Calculated properties

ZrPdSi2 (Pmc21) by PET-OMat-S (machine-learned potential) => bulk modulus B0 130 GPa
Ti3Cu2Al2 (I4mm) by EAM (force field) => bulk modulus B0 75 GPa
Li3Zn (Fm-3m), same cell size and shape as Li3Au by PET-MAD-S 1.6 (machine-learned potential) => bulk modulus B0 28 GPa
TiNbC2 (P4/mmm) by PET-OMat-S (machine-learned potential) => bulk modulus B0 268 GPa
KSc3VP4 (P-43m) by PET-OMat-S (machine-learned potential) => bulk modulus B0 46 GPa
Ge3Si (P-4m2) by r2SCAN => bulk modulus B0 79 GPa
Al4C2Si (R3m) by PET-MAD-S 1.6 (machine-learned potential) => bulk modulus B0 103 GPa
In7BP6As2 (Pm) by MACE-MPA-0+D3(BJ) (machine-learned potential) => bulk modulus B0 71 GPa